Simulation summary

| Compound | System | Functional | Remark | Result |
|---|---|---|---|---|
| hydroxylated α-Al2O3(0001) (15.3 bridging OH/nm²) | band of the O-H stretch of hydrogen-bonded OH bonded to Hf (one mode per cell) at the reacting site after the step O-H* + O-Hf(OH)3* → (O)2Hf(OH)2* + H2O (earlier: HfCl4 binds at O-H and loses Cl as HCl, then H2O replaces the grafted group's Cl with OH, releasing HCl (three times)), simulation cell of 1.4 nm² | PBEsol | not checked against measurements; the product may have lower forms | infrared intensity per cell for polarization perpendicular to the surface 40 km/mol |
| amorphous SiO2 with 4.1 OH per nm² | band of the bend of OH bonded to Si (the highest in wavenumber of 3 such; one mode per cell) at the reacting site after the step (O)2Hf(NEtMe)2* + H2O → (O)2Hf(NEtMe)(OH)* + HNEtMe (earlier: Hf(NEtMe)4 binds at O-H and loses NEtMe as HNEtMe, then the grafted group loses NEtMe as HNEtMe to another O-H), 1.5 nm² cell | PBEsol | not checked against measurements; one small patch, and a learned potential made the glass; the product may have lower forms; rough, from few k-points | infrared intensity per cell, sum of the two in-plane polarizations 110 km/mol |
| otherwise H-terminated Ge(001)-2×1 | band of the rock of SiH3 bonded to Ge (4 modes per cell) at the reacting site after the step Si2H6(g) → SiH3* + SiH3* (at the two atoms of one dimer (bare Ge and bare Ge)), simulation cell of 2.6 nm² | rev-vdW-DF2 | not checked against measurements; the product may have lower forms | infrared intensity per cell for polarization perpendicular to the surface 0.7 km/mol |
| Co(0001) with no preadsorbed species | band of the Co-S stretch of S bonded to C and three Co (mixed with the motion of the slab's own bonds; the lower in wavenumber of 2 such; one mode per cell) at the reacting site after the step EtSH → SEt* + H* (EtSH dissociates at a bond to H), simulation cell of 0.8 nm² | r²SCAN+rVV10 | not checked against measurements; the product may have lower forms | infrared intensity per cell for polarization perpendicular to the surface 0.0 km/mol |